DFT results

With r2SCAN+rVV10, we obtain for Ba-doped tetragonal (P42/nmc) Hf₀.₇₅Zr₀.₂₅O₂ with Ba on 6.25% of cation sites and compensating vacancies on 3.12% of O sites (0 GPa, Hf₂₃Zr₇Ba₂O₆₂ quasirandom supercell, single configuration) (remark: the tetragonal cell is distorted, and is tetragonal only on average) a mean Born effective charge of Ba of 2.83 e, a mean Born effective charge of Hf of 5.22 e, a mean Born effective charge of Zr of 5.25 e and a mean Born effective charge of O of -2.62 e.

Calculations on Ba-doped tetragonal (P42/nmc) Hf₀.₅Zr₀.₅O₂ with Ba on 6.25% of cation sites and compensating vacancies on 3.12% of O sites (Hf₁₅Zr₁₅Ba₂O₆₂ SQS supercell, one configuration, matched to the polar phase's (111) plane at 0% biaxial strain, own lowest-energy orientation) with r2SCAN+rVV10 (remark: the tetragonal cell is distorted, and is tetragonal only on average) yield a mean Born effective charge of Ba of 2.84 e, a mean Born effective charge of Hf of 5.23 e, a mean Born effective charge of Zr of 5.31 e and a mean Born effective charge of O of -2.64 e.